Ti substituting for Si at the coincidence interface of tetragonal WSi2(110) with Ti-terminated TiN(111), one solute atom per 0.71 nm², matched at 4:9 surface cells, rotated by 0.2°, TiN strained by 1.2% and 0.4%; r²SCAN (remark: not checked against measurements; an idealized interface, with no sites tried inside the TiN; the conductor would break within itself first); free surface segregation energy, bulk WSi$_2$ substitutional site → WSi$_2$ fracture surface (negative when surface-bound): -1.76 eV